Simulation summary

GGA-PBEsol gives Co2AlGa2 (#164) a basal-plane ρλ of 7.789 10⁻¹⁶ Ω m², a product of resistivity and electron mean free path along the c direction of 9.642 10⁻¹⁶ Ω m², a ν_VRH of 0.286, a longitudinal sound velocity vl (polycrystalline) of 5.992 km/s, a transverse sound velocity vt of the polycrystalline aggregate of 3.282 km/s and a Debye temperature ΘD from the average sound velocity of 460.6 K. r²SCAN predicts that Hf2N (P-3m1) has a basal-plane ρλ of 12.18 10⁻¹⁶ Ω m² and a product of resistivity and electron mean free path along the c direction of 10.77 10⁻¹⁶ Ω m². r²SCAN gives Ni2SnSb (#187) a basal-plane ρλ of 8.051 10⁻¹⁶ Ω m² and a product of resistivity and electron mean free path along the c direction of 15.72 10⁻¹⁶ Ω m². r²SCAN predicts that MgTaPt2 (P4/mmm) has a basal-plane ρλ of 12.45 10⁻¹⁶ Ω m² and a product of resistivity and electron mean free path along the c direction of 11.19 10⁻¹⁶ Ω m². r²SCAN gives NiTeSe (#156) a basal-plane ρλ of 17.05 10⁻¹⁶ Ω m² and a product of resistivity and electron mean free path along the c direction of 16.55 10⁻¹⁶ Ω m². GGA-PBEsol predicts that SrZn2PtGe (#107) has a basal-plane ρλ of 16.62 10⁻¹⁶ Ω m², a product of resistivity and electron mean free path along the c direction of 13.25 10⁻¹⁶ Ω m², a ν_VRH of 0.334, a longitudinal sound velocity vl (polycrystalline) of 3.843 km/s, a transverse sound velocity vt of the polycrystalline aggregate of 1.921 km/s and a Debye temperature ΘD from the average sound velocity of 238.6 K. GGA-PBEsol predicts that Ti3MoRh2 (#123) has a basal-plane ρλ of 11.00 10⁻¹⁶ Ω m², a product of resistivity and electron mean free path along the c direction of 19.00 10⁻¹⁶ Ω m², a ν_VRH of 0.367, a longitudinal sound velocity vl (polycrystalline) of 5.770 km/s, a transverse sound velocity vt of the polycrystalline aggregate of 2.646 km/s and a Debye temperature ΘD from the average sound velocity of 362.3 K. r²SCAN gives SrAuSi (#187) a basal-plane ρλ of 11.98 10⁻¹⁶ Ω m² and a product of resistivity and electron mean free path along the c direction of 33.39 10⁻¹⁶ Ω m². r²SCAN gives RhIr2 (#139) (with the lattice vectors of RhCu2) a basal-plane ρλ of 3.372 10⁻¹⁶ Ω m² and a product of resistivity and electron mean free path along the c direction of 4.613 10⁻¹⁶ Ω m². r²SCAN predicts that YCuAs (#187) has a basal-plane ρλ of 16.58 10⁻¹⁶ Ω m² and a product of resistivity and electron mean free path along the c direction of 16.64 10⁻¹⁶ Ω m². GGA-PBEsol predicts that SrCuZnGa (#160) has a basal-plane ρλ of 10.45 10⁻¹⁶ Ω m², a ν_VRH of 0.293, a longitudinal sound velocity vl (polycrystalline) of 3.986 km/s, a transverse sound velocity vt of the polycrystalline aggregate of 2.158 km/s and a Debye temperature ΘD from the average sound velocity of 258.6 K. r²SCAN gives MoSi (P4/nmm) a basal-plane ρλ of 16.99 10⁻¹⁶ Ω m² and a product of resistivity and electron mean free path along the c direction of 22.51 10⁻¹⁶ Ω m². r²SCAN gives NbAuAl (I4mm) a basal-plane ρλ of 10.24 10⁻¹⁶ Ω m², a product of resistivity and electron mean free path along the c direction of 25.78 10⁻¹⁶ Ω m² and an energy per atom referenced to the P63/mmc structure of -10.19 meV per atom. GGA-PBEsol predicts that ordered Ca0.2Sr0.8 (#166) has a basal-plane ρλ of 36.54 10⁻¹⁶ Ω m², a product of resistivity and electron mean free path along the c direction of 29.29 10⁻¹⁶ Ω m², a ν_VRH of 0.279, a longitudinal sound velocity vl (polycrystalline) of 2.919 km/s, a transverse sound velocity vt of the polycrystalline aggregate of 1.617 km/s and a Debye temperature ΘD from the average sound velocity of 146.9 K. GGA-PBEsol gives Mg2La3Ag (#123) a basal-plane ρλ of 13.91 10⁻¹⁶ Ω m², a product of resistivity and electron mean free path along the c direction of 19.43 10⁻¹⁶ Ω m², a ν_VRH of 0.309, a longitudinal sound velocity vl (polycrystalline) of 3.456 km/s, a transverse sound velocity vt of the polycrystalline aggregate of 1.818 km/s and a Debye temperature ΘD from the average sound velocity of 197.9 K. r²SCAN predicts that TiIr2Al (#139) has a basal-plane ρλ of 225.9 10⁻¹⁶ Ω m² and a product of resistivity and electron mean free path along the c direction of 5.585 10⁻¹⁶ Ω m². GGA-PBEsol gives BaPtCu4 (#187) a basal-plane ρλ of 25.97 10⁻¹⁶ Ω m², a product of resistivity and electron mean free path along the c direction of 17.37 10⁻¹⁶ Ω m², a ν_VRH of 0.332, a longitudinal sound velocity vl (polycrystalline) of 4.010 km/s, a transverse sound velocity vt of the polycrystalline aggregate of 2.010 km/s and a Debye temperature ΘD from the average sound velocity of 262.7 K. r²SCAN predicts that CaLaSe2 (P4/mmm) has a basal-plane ρλ of 19.69 10⁻¹⁶ Ω m² and a product of resistivity and electron mean free path along the c direction of 23.09 10⁻¹⁶ Ω m². GGA-PBEsol gives YTiSb (#129) a basal-plane ρλ of 12.31 10⁻¹⁶ Ω m², a product of resistivity and electron mean free path along the c direction of 42.50 10⁻¹⁶ Ω m², a ν_VRH of 0.284, a longitudinal sound velocity vl (polycrystalline) of 4.974 km/s, a transverse sound velocity vt of the polycrystalline aggregate of 2.734 km/s and a Debye temperature ΘD from the average sound velocity of 321.4 K. GGA-PBEsol predicts that TaNiGe2 (#123) has a basal-plane ρλ of 6.374 10⁻¹⁶ Ω m² and a product of resistivity and electron mean free path along the c direction of 17.90 10⁻¹⁶ Ω m². GGA-PBEsol predicts that Sc2Ir3Zn (#164) has a basal-plane ρλ of 12.23 10⁻¹⁶ Ω m², a product of resistivity and electron mean free path along the c direction of 11.87 10⁻¹⁶ Ω m², a ν_VRH of 0.322, a longitudinal sound velocity vl (polycrystalline) of 4.733 km/s, a transverse sound velocity vt of the polycrystalline aggregate of 2.424 km/s and a Debye temperature ΘD from the average sound velocity of 326.4 K. r²SCAN gives TaZnGaMg (#119) (with the lattice vectors of TaZnGaAl) a basal-plane ρλ of 12.95 10⁻¹⁶ Ω m² and a product of resistivity and electron mean free path along the c direction of 8.635 10⁻¹⁶ Ω m². WC gives face-centered cubic Pt (+1% uniaxial deformation along [111]) a basal-plane ρλ of 3.429 10⁻¹⁶ Ω m² and a product of resistivity and electron mean free path along the c direction of 3.625 10⁻¹⁶ Ω m². GGA-PBEsol gives AgCu5 (#189) a basal-plane ρλ of 7.081 10⁻¹⁶ Ω m², a product of resistivity and electron mean free path along the c direction of 7.778 10⁻¹⁶ Ω m², a ν_VRH of 0.352, a longitudinal sound velocity vl (polycrystalline) of 4.821 km/s, a transverse sound velocity vt of the polycrystalline aggregate of 2.304 km/s and a Debye temperature ΘD from the average sound velocity of 334.3 K.